DFT results

Within HSE06, RhKTe2 in #164 is found to have a mean atomic volume of 28.0 A^3/atom. Within PBEsol, Al4Sc3YGe4 in #8 is found to have a density of states N(E) averaged over approximately EF ± 0.4 eV of 0.338 states/eV per atom, a VRH shear modulus G of 57.72 GPa, a Hill-averaged Young's modulus of 143.4 GPa, a highest Γ-point phonon frequency of the simulation cell of 352.0 cm^-1, an excess enthalpy over a mechanical mixture of Cmcm ScAlGe and Cmcm YAlGe of 10.68 meV atom⁻¹ and an isotropic Poisson ratio (VRH) of 0.242. Within PET-OMAD-S (machine-learned potential), Cu2BaAsP in #107 is found to have a C44 of 20.27 GPa, an isotropic Poisson ratio (VRH) of 0.360, a longitudinal wave velocity of the polycrystalline aggregate of 3.490 km s⁻¹, a S-wave velocity of the polycrystalline material of 1.634 km s⁻¹ and a Debye temperature ΘD from the average sound velocity of 204.9 K. Al2Hf3ZrC2 in #156 was studied in PBEsol, where its E_form equals -0.73 eV atom⁻¹. Within r2SCAN, KNa2Sc3Se6 in Cm is found to have a mean bond length at the K site for 6-fold coordination of 3.148 angstrom and a mean bond length at the Na site for 6-fold coordination of 3.105 angstrom. Within vdW-DF3-opt2, GaAuHf4 in #97 is found to have a calculated VBM–CBM gap of 0.00 eV. Within SevenNet-l3i5 (machine-learned potential), NiWTi2 in #123 is found to have a bulk elastic modulus of 169 GPa. Within PET-OMat-S (machine-learned potential), Pt2YMg2 in #139 is found to have a mean atomic volume of 20.2 A^3/atom. WPbCaO6 in #149 was studied in PBEsol, where its calculated direct band gap equals 1.740 eV. Within r2SCAN, Rh3W in #194 is found to have a density of states N(E) averaged over approximately EF ± 0.2 eV of 0.727 states/eV per atom. Nb2WZrN4 in #156 was studied in PBEsol+DMFT, where its largest persistent d-electron local moment in the paramagnet equals 0.071 μB, its largest instantaneous d-shell magnetic moment equals 1.576 μB and its mass enhancement m*/m equals 1.024. SrCaY2Au4Zn4 in C2/m (+2.4% biaxial strain in the (001) plane) was studied in SOGGA (remark: doubtful: the average over energy may be far from the value at the Fermi level itself, and can even change the other way), where its density of states N(E) averaged over approximately EF ± 0.4 eV equals 0.621 states/eV per atom.